Calculated properties

HSE gives orthorhombic ordered Ta0.5Nb0.5N in Pbcm, No. 57 (superlattice with 2/2 periodicity) a D(E) averaged from about 0.4 eV below to about 0.4 eV above E_F of 0.138 states/eV per atom.

GGA-PBEsol predicts that YIrAs in I41md has a computed VBM–CBM gap of 0.00 eV.